Calculated properties

transition-state theory on ωB97M-V//r²SCAN+rVV10 gives HfCl4 adsorbed on a full inhibitor layer of butyl(dimethylamino)dimethylsilane (bound by SiMe2(nBu)(NMe2) + H* → SiC6H15* + C2H7N; 2.5 per nm²) on amorphous HfO2 with 6.7 OH per nm² (1.19 nm² cell, gas at 10 Pa) (remark: not checked against measurements; one patch of a glass that a learned potential made; with estimated vibrations) a base-10 logarithm of the equilibrium fractional coverage of the intact adsorbate at 250 °C, without reactions of -8.1.
r²SCAN+rVV10 gives the reaction [C10H22Si]H* + RuO4 → [C10H22Si]ORuO2(OH)* at a full inhibitor layer of (dimethylamino)dimethyl(octyl)silane (bound by SiMe2(nOct)(NMe2) + H* → SiC10H23* + C2H7N; 2.8 per nm²) on amorphous SiO2 with 4.1 OH per nm² (1.45 nm² cell) (remark: one patch of a glass that a learned potential made; the reference layer relaxed to a lower form; the slab has a lower form) a QTAIM charge of the reacting C atom at the transition state of -0.08 e and a QTAIM charge of the reacting H atom at the transition state of 0.38 e.
transition-state theory on optB88-vdW//r²SCAN+rVV10 gives the reaction Y(MeCp)3 → C18H20Y* + H* (by C-H scission; Y(MeCp)3 = tris(methylcyclopentadienyl)yttrium) at a full inhibitor layer of aniline (bound by aniline → C6H6N* + ½ H2; 2.7 per nm²) on clean (110) facet of W (cell footprint 1.48 nm², gas pressure set to 10 Pa) (remark: not checked against measurements; the inhibitors move aside, over an unknown barrier; with estimated vibrations) an Arrhenius activation energy at 250 °C, relative to the adsorbed state of 0.96 eV, a log10 of the rate constant from the adsorbed state in s⁻¹ at 250 °C of 2.2, a log10 kr (reverse reaction, kr in s⁻¹) at 250 °C of 7.6 and a log10 of the reactive sticking coefficient at 250 °C of -5.3.
optB88-vdW//r²SCAN+rVV10 predicts that bis(ethylcyclopentadienyl)ruthenium adsorbed on a full inhibitor layer of 2,2,6,6-tetramethyl-3,5-heptanedione (enol) (bound by Hthd → C11H19O2* + ½ H2; 1.7 per nm²) on clean TiN(100) (1.78 nm² periodic slab model) (remark: not checked against measurements; its electronic state is in doubt) has an adsorption energy for molecular (undissociated) adsorption, negative if favourable of -0.90 eV.